r2SCAN gives Au impurity in MoP (P-6m2) (rich limits from the elemental reference phases or the onset of spontaneous vacancy formation, neglecting secondary compound phases) (remark: this method missed its lab check) an activation energy for P-vacancy-mediated diffusion at equilibrium under Mo-rich conditions, referenced to the most stable site of 3.47 eV and an activation energy for P-vacancy-mediated diffusion at equilibrium under P-rich conditions, referenced to the most stable site of 6.24 eV.